- the reaction IrCl3* + Si(CH3)3* → IrCl2* + SiCl(CH3)3* on Ir(111): rev-vdW-DF2 Ir–Cl distance in the transition state, breaking bond 3.68 Å, Cl–Si distance in the transition state, forming bond 2.50 Å, absolute value of the transition-state imaginary frequency, frozen slab 141 cm⁻¹, net QTAIM charge on the adsorbate in the transition state -0.34 e, ZPVE correction to the forward barrier height -0.01 eV
- IrCl(CO)$_3$* + SiI$_3$* → Ir(CO)$_3$* + SiClI$_3$* on the Si-terminated IrSi(011) surface (b < a < c): rev-vdW-DF2 (remark: further bonds break past the saddle) Ir–Cl distance in the transition state, breaking bond 2.83 Å, Cl–Si distance in the transition state, forming bond 2.93 Å, absolute value of the transition-state imaginary frequency, frozen slab 100 cm⁻¹, net QTAIM charge on the adsorbate in the transition state -0.54 e, ZPVE correction to the forward barrier height -0.01 eV